At the harmonic transition-state theory on RPBE//rev-vdW-DF2 level, the reaction Ru(PhEt)(chd)* → Ru(PhEt)* + chd* on Ru(0001) (PhEt: ethylbenzene, chd: 1,3-cyclohexadiene) (remark: the path may rise further; only an estimate, as no saddle converged; the reactant is unbound in this method, so this means little) shows a log10(k1/s⁻¹), forward step, T = 200 °C of -4.0, a log10(k1/s⁻¹), forward step, T = 300 °C of -0.9 and a log10(k1/s⁻¹), forward step, T = 400 °C of 1.2.